r2SCAN meta-GGA predicts that Sn substituting for In (site 1 of 5) in In5Ga2P5As2 (space group Cm) (1 in 15) has a length of lattice vector a of 7.166 Å, a unit-cell parameter b of 4.142 Å, a unit-cell edge length c of 23.78 Å, a mean distance between the dopant and its 4 nearest neighbours of 2.585 Å and a relative variation of the volume per atom of 0.749 %.
r2SCAN meta-GGA gives the point defect K_Cs in CsAuNH3 (space group C2/c) (1 in every 8 substituted) a length of lattice vector a of 7.588 Å, a unit-cell parameter b of 6.956 Å, a unit-cell edge length c of 16.48 Å, a mean distance between the dopant and its 14 nearest neighbours of 3.296 Å and a relative variation of the volume per atom of -2.007 %.
r2SCAN meta-GGA gives Pb4Sn3S7 (space group Imm2) a length of lattice vector a of 4.175 Å, a unit-cell parameter b of 5.911 Å and a unit-cell edge length c of 29.25 Å.
r2SCAN meta-GGA gives Zr3NbC2N2 (space group P-6m2) a length of lattice vector a of 3.193 Å, a unit-cell edge length c of 10.93 Å, a crystallographic density D_x of 7.200 g/cm^3, a ⟨d_NN⟩ of 2.278 Å and a shortest interatomic distance of 2.257 Å.
r2SCAN meta-GGA predicts that the point defect Li_Cu in H2CuSe2O6 (space group P21/c) (1 in every 4 substituted) (remark: not the ground state) has a length of lattice vector a of 5.797 Å, a unit-cell parameter b of 7.306 Å, a unit-cell edge length c of 8.485 Å, a mean distance between the dopant and its 4 nearest neighbours of 2.033 Å and a relative variation of the volume per atom of -1.745 %.
r2SCAN meta-GGA predicts that Zn substituting for Pt (site 4 of 4) in Pt9CuSn2 (space group P4/mmm) (1 in 18) has a length of lattice vector a of 3.955 Å, a unit-cell edge length c of 12.01 Å, a mean distance between the dopant and its 12 nearest neighbours of 2.784 Å and a relative variation of the volume per atom of -0.149 %.
r2SCAN meta-GGA predicts that Co3NiAs3S5 (space group R3) has a length of lattice vector a of 7.851 Å and a unit-cell edge length c of 9.697 Å.
r2SCAN meta-GGA predicts that the point defect Zn_In (site 4 of 8) in In4P3As (space group P3m1) (1 in every 24 substituted) has a length of lattice vector a of 4.179 Å, a unit-cell edge length c of 27.63 Å, a mean distance between the dopant and its 4 nearest neighbours of 2.431 Å and a relative variation of the volume per atom of -1.107 %.
HSE06 hybrid DFT gives K2SnTeO6 (space group R3) a length of lattice vector a of 5.422 Å and a unit-cell edge length c of 18.33 Å.
r²SCAN+D3(BJ) predicts that Se substituting for Cl in ReCl2Br2 (space group Immm) (1 in 12) has a length of lattice vector a of 6.686 Å, a unit-cell parameter b of 8.033 Å, a unit-cell edge length c of 9.294 Å, a mean nearest-neighbor distance d_NN of the dopant site of 2.252 Å and a relative variation of the volume per atom of 0.227 %.
r2SCAN meta-GGA gives SrLaSi4 (space group I-4m2) a length of lattice vector a of 4.449 Å, a unit-cell edge length c of 13.59 Å, a crystallographic density D_x of 4.185 g/cm^3, a ⟨d_NN⟩ of 2.600 Å and a shortest interatomic distance of 2.292 Å.
r2SCAN meta-GGA predicts that the point defect Be_Mg (next to 5 S and 1 Se) in Mg4Pb4S7Se (space group C2/m) (1 in every 8 substituted) has a length of lattice vector a of 26.95 Å, a unit-cell parameter b of 3.944 Å, a unit-cell edge length c of 6.853 Å, a mean distance between the dopant and its 6 nearest neighbours of 2.690 Å and a relative variation of the volume per atom of 1.087 %.